DFT-r2SCAN predicts that weberite-type TaLa₃O₇ [No. 63] has an electron mass (along c) of 0.86 m_e, an electron mass (along b) of 3.6 m_e and an electron mass (along a) of 4.6 m_e.
r²SCAN+rVV10 predicts that C14H24LiP [P-1] has an electron mass (at 5° from the normal to the bc plane) of 1.1 m_e, an electron mass (at 12° from [011]) of 1.2 m_e and an electron mass (at 5° from [01−1]) of 2.2 m_e.
DFT-r2SCAN predicts that orthorhombic GaPdF₅ [No. 71] has an electron mass (along a) of 2.5 m_e.
DFT-r2SCAN gives tetragonal Ru₄CuSr₁₀O₂₀ [No. 87] an electron mass (in the ab plane) of 3.4 m_e.
DFT-r2SCAN predicts that tetragonal zinc thiogallate [No. 111] has an electron mass (in the ab plane) of 0.24 m_e and an electron mass (along c) of 0.27 m_e.
r²SCAN+rVV10 predicts that Cs2Li2CdCl6 [C2/m] has an electron mass (at 6° from the normal to the ab plane) of 0.41 m_e, an electron mass (along b) of 0.49 m_e and an electron mass (at 6° from a) of 0.80 m_e.
r²SCAN+rVV10 predicts that monoclinic Np₂NaCsCl₈ [No. 12] has an electron mass (along b) of 7.1 m_e, an electron mass (at 16° from c) of 32 m_e and an electron mass (at 16° from the normal to the bc plane) of 35 m_e.
r²SCAN+U predicts that triclinic Cr₄OF₁₁ [No. 1] has an electron mass (at 2° from [1−10]) of 1.6 m_e and an electron mass (at 6° from [110]) of 38 m_e.
DFT-r2SCAN predicts that monoclinic AgCu₄As₃O₁₂ [No. 15] has an electron mass (at 7° from the normal to the bc plane) of 5.2 m_e.
DFT-r2SCAN predicts that AuNpO5 [C2/m] has an electron mass (at 17° from c) of 12 m_e, an electron mass (along b) of 13 m_e and an electron mass (at 17° from the normal to the bc plane) of 21 m_e.
r²SCAN+U predicts that monoclinic FeBiPb₂O₆ [No. 12] has an electron mass (at 8° from the normal to the bc plane) of 0.58 m_e, an electron mass (at 8° from c) of 0.70 m_e and an electron mass (along b) of 0.83 m_e.
r²SCAN+rVV10 predicts that triclinic C₁₀H₁₂N₂O₇ [No. 1] has an electron mass (along a) of 1.3 m_e, an electron mass (at 6° from b) of 20 m_e and an electron mass (at 5° from the normal to the ab plane) of 47 m_e.
DFT-r2SCAN predicts that orthorhombic Zn₃Cs₂O₄ [No. 72] has an electron mass (along a) of 0.37 m_e, an electron mass (along c) of 0.38 m_e and an electron mass (along b) of 0.39 m_e.
DFT-r2SCAN predicts that monoclinic RbKN₂O₆ [No. 15] has an electron mass (at 2° from [101]) of 1.9 m_e, an electron mass (along b) of 2.2 m_e and an electron mass (at 11° from [10−1]) of 5.0 m_e.
r²SCAN+rVV10 predicts that Rb2Li2PuSe4 [C2/m] has an electron mass (along b) of 2.2 m_e.
r²SCAN+rVV10 predicts that BaSr2Te3 [P-3m1] has an electron mass (in the ab plane) of 0.37 m_e and an electron mass (along c) of 0.38 m_e.